Calculated properties

Crystal	Symmetry	Case	observed	Method	Remark	Result
Ba2SrFeO6	Fm-3m	-	-	PBEsol+SOC	-	density of states N(E) averaged over approximately EF ± 0.2 eV 0.466 states/eV per atom; maximum site-projected spin moment 2.283 μ_B; magnitude of the largest atomic orbital magnetic moment 0.004 μ_B
C24H10F24N10Rh2	P-1	-	-	SevenNet-l3i5+D3(BJ) (machine-learned potential)	without LO-TO splitting	maximum zone-center phonon frequency (no LO-TO splitting) 3110 1/cm
Al2SbAs	R-3m	-	-	SOGGA	without LO-TO splitting	maximum zone-center phonon frequency (no LO-TO splitting) 384 1/cm
MgMnRu4Ga2	P4/mmm	pressurized to 7.5 GPa	-	PBEsol	-	a 4.171 Å; cell parameter along the c axis 5.964 Å; density 9.969 g/cc; average nearest-neighbor distance 2.548 Å; distance from magnesium to the closest atom in its first coordination shell 2.597 Å; maximum distance from Mg to its first-shell neighbors 2.597 Å
TaPd3Rh5	Imm2	-	-	r2SCAN+rVV10	doubtful: it includes the strain energy of another functional's geometry	ΔHf -0.24 eV per atom
RuFe2ZnC	P4/mmm	pressurized to 5 GPa	-	LDA+SOC	-	total magnetic moment per atom 0.64 Bohr magnetons per atom
C17Fe5PdO16	P-1	-	-	rVV10	-	cell volume per atom 14.4 Å3/atom
K2CuAuCl6	I4/mmm	+0.5% biaxial strain in the (001) plane	-	SevenNet-0 (machine-learned potential)	-	E_strained − E_unstrained 0.101 meV per atom; avg. in-plane stress (+ = tension) 0.115 GPa
Fe13Ge3	Pm-3m	-	-	mBEEF	-	calculated energy band gap 0.00 eV
FeCoPt2	Pmmm	-	-	WC	doubtful: it includes the strain energy of another functional's geometry	ΔHf -0.13 eV per atom
Cu4SnPbS4Se2	Cm	-	-	PBEsol	-	density of states N(E) averaged over approximately EF ± 0.4 eV 0.382 states/eV per atom
Al6Sb5As	Cm	-	-	r²SCAN	-	ΔHf -0.31 eV per atom
CaRuC	P4/nmm	-	-	LDA	doubtful: it includes the strain energy of another functional's geometry	ΔHf 0.07 eV per atom
Ti2CoCuAl4	R-3m	-1% biaxial strain in the (11-20) plane	-	r²SCAN	-	calculated energy band gap 0.00 eV
HfTiPd2Ni2Al2	Pmn2_1	-	-	r²SCAN	-	cell volume per atom 14.5 Å3/atom
CuIn2Bi	R3m	pressurized to 3 GPa	-	MACE-MPA-0 (machine-learned potential)	-	cell volume per atom 24.0 Å3/atom
Sr2Pt2SiGe5	Amm2	-	-	PBEsol	-	cell volume per atom 19.9 Å3/atom
CaZrTi2O7	C2	-	CaZrTi2O7 (zirconolite, C2/c): formation enthalpy = -3713.8 kJ/mol (298.15 K, oxide melt solution calorimetry)	MACE-MPA-0+D3(BJ) (machine-learned potential)	-	ΔHf -3.35 eV per atom
CaBiPO6	P312	-	-	LMBJ	-	average electron effective mass 0.79 m0
Hf4IrZn3	Pmmm	-	-	OFR2	-	calculated energy band gap 0.00 eV
Fe3NiN4	P-43m	-	-	rSCAN	-	reflectance R at λ = 589 nm 66.43 %; index of refraction at 589 nm 2.662; extinction coefficient k at 589 nm 4.279; index of refraction at 193 nm 1.155; extinction coefficient k at 193 nm 1.593
Rb2SnSeTe	P2_1/m	-	-	r2SCAN50	doubtful	threshold energy for strong absorption (10 per micrometer) 3.443 eV; reflectance R at λ = 589 nm 14.98 %
Ta8Ru	I4/mmm	-	-	PET-OMAD-S (machine-learned potential)	-	elastic tensor component C44 55.47 GPa; isotropic Poisson ratio (VRH) 0.370; polycrystalline longitudinal elastic wave velocity vl 4.008 km/s; S-wave velocity of the polycrystalline material 1.821 km/s; θD^el 237.2 K
La4PSe3	I4/mmm	biaxially strained by +2.25% in the (001) plane, cell otherwise fixed	-	PET-MAD-S 1.6 (machine-learned potential)	-	E_strained − E_unstrained 15.97 meV per atom; avg. in-plane stress (+ = tension) 3.806 GPa